Calculated properties

Formula & Case & Method & Remark & Enthalpy at 298 K relative to the separated reactants [kJ/mol] \\
\hline
an intermediate of the gas-phase reaction MoH2Cp2 + Si(OCH3)(OSiH3)3 → MoH(OSi(OSiH3)3)Cp2 + CH4 & singlet, whose only reacting bonds are the old Mo-H and the new C-H; second reactant: a molecular model of a methoxy group; surface modeled: silica & r2SCAN-D4//ωB97X-D3(BJ) & not checked against measurements & 73.8 \\
pre-reactive complex for the protonolysis reaction ScBr2F + HF → ScBrF2 + HBr in the gas phase & spin singlet & PBE0-D3(BJ)//ωB97X-D3(BJ) & not checked against measurements & -76.9 \\